1. PdCoGeSi (Pm): DFT (PBE) atomic volume 14.1 A^3/atom
2. W2VCrN4 (Pmm2), +1% uniaxial strain along [100]: DFT (PBE) atomic volume 9.5 A^3/atom
3. Y3In5N8 (Cmm2), +1.2% biaxial strain in the (001) plane: DFT-LDA atomic volume 13.1 A^3/atom
4. TiNbO4 (P21): DFT (PBE) atomic volume 11.7 A^3/atom
5. Sn2AlLiO6 (R3): MACE-MPA-0 (machine-learned potential) atomic volume 10.9 A^3/atom
6. SnPtS4 (P-3m1): r2SCAN+rVV10 atomic volume 21.0 A^3/atom
7. ordered Sn0.5Si1.5GeC (Pm), -1.6% isotropic strain within the (010) plane: DFT (PBEsol) atomic volume 16.1 A^3/atom
8. PbFe3 (Fm-3m): PET-OMat-S (machine-learned potential) atomic volume 14.6 A^3/atom
9. Ti2WHfO8 (C222), +3% isotropic strain within the (001) plane: DFT (PBEsol) atomic volume 12.6 A^3/atom
10. CuMgPI (P4/mmm): PBE+D3 atomic volume 21.0 A^3/atom
11. ordered Zr0.2Ti0.8N (I4/mmm): GFN1-xTB (tight binding) atomic volume 9.4 A^3/atom
12. Bi4PO4I (C2/m): DFT (PBEsol) atomic volume 19.3 A^3/atom
13. AuCoSi4 (R-3m): DFT (PBE) atomic volume 15.3 A^3/atom
14. Ti5Si3C (P63/mcm), +1% isotropic strain within the (0001) plane: DFT (PBEsol) atomic volume 13.7 A^3/atom
15. GaB2N2P (P3m1): r2SCAN meta-GGA atomic volume 9.8 A^3/atom
16. ordered Ga0.5ScAl0.5BN3 (Cm), [100] axis strained uniaxially by +1%: DFT (PBE) atomic volume 10.6 A^3/atom